First-principles data

HSE predicts that an Y-for-Hf substitution neighboring an O vacancy in monoclinic hafnium oxide (space group P2$_1$/c) (charge 0, spin 1/2, on the O site with 3 Hf at a mean 2.08 Å, about C1 symmetry, nucleus: Hf with 6 O at 2.03 to 2.22 Å, with the most spin) (remark: hardly checked against measurements for such a metal; the orbital term is left out, and may be large; the isotropic part lacks core polarization) has a smallest-magnitude principal value of the ¹⁷⁷Hf hyperfine tensor of 156 MHz, a ¹⁷⁷Hf HFC principal value A$_{ii}$ (second largest in magnitude) of 161 MHz and a largest-magnitude principal value of the ¹⁷⁷Hf hyperfine tensor of 201 MHz.